Compound; Space group; System; Theory; Result
LaHg3Al; I4mm; -1% biaxial strain in the (001) plane; WC; density of states within about 0.2 eV of the Fermi level 0.433 states/eV per atom
2H-NbS2; P6_3/mmc; (0001) in-plane biaxial strain of -1.2%; LDA (VWN)+SOC; density of states within about 0.2 eV of the Fermi level 0.867 states/eV per atom
TaVCSi; P-3m1; -; r2SCAN; density of states within about 0.2 eV of the Fermi level 0.390 states/eV per atom
TaZrWMo; F-43m; -; HSE06; "density of states within about 0.2 eV of the Fermi level 0.962 states/eV per atom; mean Fermi velocity 6.415 10⁵ m/s"